compound, space group, functional, ΔEf [eV/atom], lab value
bixbyite Al2O3, -, r²SCAN, -3.27, Al2O3 (phase not stated): formation enthalpy -1676 kJ/mol (298.15 K)
Al3Be2Zn2Li3S10, Pna21, r²SCAN, -1.31, -
Ta41Sb8Se8, P4/mmm, r²SCAN, -0.24, -
AcInN2, Pnma, r²SCAN, -0.73, -
Hf3Mg2Li2B10, P3m1, r²SCAN, -0.63, -
Mo3V2O12, P21212, r2SCAN+U, -2.11, -
AlAuS2, P63/mmc, r²SCAN, -0.86, -
Pb3La5O, I4/mcm, r²SCAN, -1.36, -
Ir6Sr2NaB6, Fddd, r²SCAN, -0.63, -
Th2SiTe2, R-3m, HSE06+D3, -1.01, -
Y3Rb2BO4N2, P63/mmc, r²SCAN, -2.49, -
HfY2S5, Pnma, r2SCAN+rVV10, -2.21, -
Cu3AsS4, R3m, r²SCAN, -0.12, "Cu3AsS4 (phase not stated): formation enthalpy -172.2 kJ/mol (298 K, EMF)"
InLiSeS, Pna21, r2SCAN+rVV10, -1.07, -
Ga2Pt5Si8, I4/m, r²SCAN, -0.52, -
SnGe3Se8O24, P-1, r2SCAN+rVV10, -1.17, -